Calculated properties

We ran DFT-r2SCAN on OPbSnSr$_2$ in P4/mmm, no. 123 (remark: doubtful: the cell and its end members may not have kept one structure) and found that its Sr$_3$SnO–Pb$_3$SnO mixing energy (Pm$\bar{3}$m endmembers as reference) is -77.89 meV/atom.